First-principles data

[r²SCAN] tetragonal TaAu₄Zn₅ [P4/mmm, #123]: absorption of a small sphere in water (400 to 700 nm) = 16 μm²/μm³, absorption of a small sphere in water (700 to 1350 nm) = 3.8 μm²/μm³
[r²SCAN] tetragonal YRuAl₅ [P4/mmm, #123]: absorption of a small sphere in water (400 to 700 nm) = 17 μm²/μm³, absorption of a small sphere in water (700 to 1350 nm) = 6.5 μm²/μm³
[r²SCAN] tetragonal Mg₃Ag₄ [I4/mmm, #139]: absorption of a small sphere in water (400 to 700 nm) = 16 μm²/μm³, absorption of a small sphere in water (700 to 1350 nm) = 1.9 μm²/μm³
[r²SCAN] hexagonal Ti₄AlPN₂ [P6̄m2, #187]: absorption of a small sphere in water (400 to 700 nm) = 14 μm²/μm³, absorption of a small sphere in water (700 to 1350 nm) = 5.0 μm²/μm³
[r²SCAN] BaZn4 [I4/mmm]: absorption of a small sphere in water (400 to 700 nm) = 20 μm²/μm³, absorption of a small sphere in water (700 to 1350 nm) = 4.6 μm²/μm³
[r2SCAN+rVV10] tetragonal Ba₂PtAu₃Sb₄ [P4̄m2, #115]: absorption of a small sphere in water (400 to 700 nm) = 19 μm²/μm³, absorption of a small sphere in water (700 to 1350 nm) = 8.5 μm²/μm³
[r²SCAN] Fe2CoAlC [P4/mmm]: absorption of a small sphere in water (400 to 700 nm) = 14 μm²/μm³, absorption of a small sphere in water (700 to 1350 nm) = 6.2 μm²/μm³
[r²SCAN] rhombohedral Hf₃Pd₂Al₇ [R3̄m, #166]: absorption of a small sphere in water (400 to 700 nm) = 12 μm²/μm³, absorption of a small sphere in water (700 to 1350 nm) = 4.2 μm²/μm³
[r²SCAN] tetragonal HoRh₂B₂C [I4/mmm, #139]: absorption of a small sphere in water (400 to 700 nm) = 16 μm²/μm³, absorption of a small sphere in water (700 to 1350 nm) = 6.5 μm²/μm³
[r²SCAN] rhombohedral NiPt₃Al₄ [R3, #146]: absorption of a small sphere in water (400 to 700 nm) = 13 μm²/μm³, absorption of a small sphere in water (700 to 1350 nm) = 3.9 μm²/μm³
[r²SCAN] monoclinic Ca₂MgGa₂ [C2/m, #12]: absorption of a small sphere in water (400 to 700 nm) = 24 μm²/μm³, absorption of a small sphere in water (700 to 1350 nm) = 6.1 μm²/μm³
[r²SCAN] monoclinic Rh₃Zn₈ [C2/m, #12]: absorption of a small sphere in water (400 to 700 nm) = 19 μm²/μm³, absorption of a small sphere in water (700 to 1350 nm) = 6.0 μm²/μm³
[r²SCAN] tetragonal ScFe₂Si₂ [I4/mmm, #139]: absorption of a small sphere in water (400 to 700 nm) = 17 μm²/μm³, absorption of a small sphere in water (700 to 1350 nm) = 6.2 μm²/μm³
[r²SCAN] Pt5TlAs [P4/mmm]: absorption of a small sphere in water (400 to 700 nm) = 13 μm²/μm³, absorption of a small sphere in water (700 to 1350 nm) = 2.8 μm²/μm³
[r²SCAN] Pt6In5B2 [P-62m]: absorption of a small sphere in water (400 to 700 nm) = 12 μm²/μm³, absorption of a small sphere in water (700 to 1350 nm) = 6.8 μm²/μm³
[r²SCAN] cubic MnCuAu₂ [Fm3̄m, #225]: absorption of a small sphere in water (400 to 700 nm) = 19 μm²/μm³, absorption of a small sphere in water (700 to 1350 nm) = 3.5 μm²/μm³